Computed values

compound; symmetry; case; method; remark; result
reaction 4/3 Al(CH3CH(CH2)CH3)3(g) + 1/2 [RhCl(CO)2]2(g) → RhAl(s) + 1/3 AlCl3(g) + 4 CH3C(CH2)CH3(g) + 2 CO(g) + 2 H2(g); -; -; RPBE//rev-vdW-DF2; this method missed its lab check, putting depositions too far uphill; "electronic energy change of the reaction, ΔE 0.45 eV; Gibbs reaction energy at 200 °C, all gases at 1 bar each -4.71 eV; Gibbs reaction energy at 300 °C, all gases at 1 bar each -5.64 eV; Gibbs reaction energy at 400 °C, all gases at 1 bar each -6.57 eV"
chlorine-on-oxygen substitutional defect in amorphous indium-gallium-zinc oxide (In:Ga:Zn molar ratio of 2:2:1); -; mean over sites; DD-PBE0; "a learned potential made the glass; not checked against measurements; a lower hop is often missed; one hop doesn't show how mobile it is; the sites that gave a value needn't be typical"; lowest single-jump migration energy of Cl (charge +1) 1.19 eV
Nb on W's site beside O on Se's site in free-standing monolayer 2H-WSe2; -; -; rev-vdW-DF2; "a carrier spreads over the cell; not checked against measurements"; pair binding energy (neutral defects, positive = bound) 0.16 eV
quartz (O2Si); #154; carbon–germanium defect pair (C_{Si}–Ge_{Si}), net spin 1 μB at charge +1 and 0 μB at charge 0; DD-r2SCAN; "other motions may carry the capture; one vibration describes it poorly; the carrier changes its orbital on the way; such barriers missed their lab check, and real ones can be far lower"; Marcus barrier for electron capture in charge state +1 2.40 eV
a-InGaZnO (In:Ga:Zn = 1:3:6); -; "O atom (bonded to 1 In and 2 Ga; 3.93 Å from the defect) at interstitial H (charge +1; as a hydroxyl; nearest metals Zn at 2.2 Å, Zn at 2.4 Å, Ga at 2.4 Å, In at 2.7 Å and Zn at 2.8 Å)"; r²SCAN; "such values missed their lab check; a learned potential made the glass"; "¹⁷O quadrupolar coupling constant C_Q 5.20 MHz; η (EFG) 0.33"
polar o-ZrO2 co-doped with cation-site La (6.25%) and anion-site H (3.12%); -; stress-free, one quasi-random Zr30La2O62H2 cell, uniform polarization reversal through the tetragonal structure; HSE06 on r2SCAN+rVV10 geometries; -; theoretical band gap Eg (at the transition state) 5.47 eV
wurtzite GaN; -; calcium–silicon defect pair (Ca_{Ga}–Si_{Ga}), charge +1, spin 1/2, about C1 symmetry, nucleus: Ca with 4 N at 2.20 to 2.26 Å, part of the defect, 2.26 Å from the atom with the most spin; PBEsol on HSE06 geometries; the isotropic part lacks core polarization; "isotropic ⁴³Ca hyperfine coupling a 2.22 MHz; anisotropic ⁴³Ca hyperfine constant b (A∥ = a + 2b) -4.56 MHz"
B1 BaO with 4 substitutional Ca on the Ba sublattice per 16-formula-unit supercell; -; one quasi-random cell, stress-free, space group P1, pseudocubic axes a ≤ b ≤ c; GGA-PBEsol; "the same calculation in r2SCAN+rVV10 missed its lab check; the cell is polar, so this may be a frozen ferroelectric's response"; "soft-mode frequency ωs in the a direction 47 1/cm; soft phonon frequency for polarization along b 115 1/cm; frequency of the soft mode polarized along c 132 1/cm; soft-mode fraction of the ionic dielectric constant along a 0.21; relative weight of the soft mode in the phonon part of the permittivity (E ∥ b) 0.14; soft-mode fraction of the ionic dielectric tensor component ε_ion,cc 0.10"
InAlP2 (P-4m2) with Sn on 12.5% of the Al sites (1.4×10²¹ cm⁻³); -; ordered alloy, periodic array of neutral dopants, at the undoped r2SCAN lattice, no spin-orbit coupling; r²SCAN; "not checked against measurements; its carriers are neither clearly free nor bound"; "total magnetic moment per dopant 0.89 Bohr magnetons; local magnetic moment of Sn 0.14 Bohr magnetons; magnetic moment on the nearest neighbors of Sn 0.29 Bohr magnetons"
ordered Hf0.5Zr0.5O2; #7; lanthanum–tungsten defect pair (La_{Zr}–W_{Hf}), polar orthorhombic phase, Hf and Zr in alternate (001) planes, charge -1, spin 1, about C1 symmetry, nucleus: Hf with 7 O at 2.02 to 2.26 Å, 3.47 Å from the atom with the most spin; HSE; -; "integrated spin magnetization in the atom's Voronoi volume 0.003 electrons; d-projected spin magnetization within the atom's PAW sphere 0.002 electrons"
(001)-oriented tetragonal SrTiO3 with a clean SrO-terminated surface; -; etch step SF4(g) → F (on 2 Sr) + F (on 3 Sr and 1 Ti) + SF2 (on 2 O and 2 Sr), with the surface's Ti-O, Sr-O and Sr-O parted (SF4 breaking its S-F bond), 1.21 nm² cell; RPBE//r2SCAN+rVV10; not checked against measurements; energy of the product relative to the separated reactants -4.06 eV
clean α-Al2O3(1-102) surface; -; ordered monolayer of the alcohol C8H18O (R-OH → RO* + H*, R = octyl, H* on a surface anion), 2.74 molecules per nm², 2 per cell; rev-vdW-DF2; -; "number of gauche defects in the chains 0 per cell; number of adsorbate–surface bonds averaged over the molecules 1 per molecule; bond length ⟨r(O_mol–Al_surf)⟩ 1.81 Å"
4H-CSi; -; sulfur dopant on a carbon site next to a vanadium dopant on a silicon site, 4H polytype, charge 0, spin 3/2, on the quasi-cubic site of C and the quasi-cubic site of Si, about Cs symmetry, nucleus: V with 4 C at 2.02 to 2.49 Å and 1 S at 2.30 Å, part of the defect and with the most spin; PBEsol on HSE06 geometries; "not checked against measurements; the sign means little, as η is near 1"; ⁵¹V quadrupolar coupling constant 6.45 MHz
the reaction Cu(P(CH3)3)(Cp)* → Cu(Cp)* + P(CH3)3* on Al-terminated θ-CuAl2(001) precovered with 2.7 CH3CH(CH2)CH3 per nm²; -; 1.83 nm² cell; harmonic transition-state theory on r2SCAN+rVV10//rev-vdW-DF2; "the same calculation in rev-vdW-DF2 missed its lab check on clean surfaces' barriers; the surface itself rearranges; a bond is so stretched that an adsorbate may be little more than its pieces; the layer rearranges into a higher form than its reference, and a lower one may exist; the search may have missed a lower arrangement of the layer; may be too fast, as any rise to the separated fragments isn't counted"; "log10 of the rate constant of the forward reaction in s⁻¹ at 200 °C 8.1; log10 of the rate constant of the forward reaction in s⁻¹ at 300 °C 8.9; log10 of the rate constant of the forward reaction in s⁻¹ at 400 °C 9.5"
an In vacancy near the interface of Al2O3 on As-terminated In0.5Ga0.5As(001); -; 8.4 Å into the In0.5Ga0.5As from interface 2, the lower As-terminated (001) face of In0.5Ga0.5As against Al2O3, at a site bonded to 4 As; HSE; "one site in one model; a metastable level; a broken-symmetry spin state; this method missed its lab check"; "optical (vertical) defect level for charge -1 → -2, referenced to the valence band edge of In0.5Ga0.5As 0.53 eV; relaxation energy after the vertical transition from charge -1 to -2 0.19 eV; optical (vertical) defect level for charge -2 → -1, referenced to the valence band edge of In0.5Ga0.5As 0.17 eV; relaxation energy after the vertical transition from charge -2 to -1 0.17 eV; mass-weighted structural difference between the equilibrium geometries in charge states -1 and -2 4.3 amu^½ Å"
single Sn adatom at a close-packed step of V(110); -; -; transition-state theory on r2SCAN+rVV10 with PBEsol's prefactor; "this method missed its lab check on barriers; the search for paths was incomplete; the program warned about an electronic state; the prefactor is assumed, and may be tenfold off; only a scale, as the barrier is under 3 kT"; step-edge exchange rate per path for adatom descent at 400 °C 6.5e+10 s⁻¹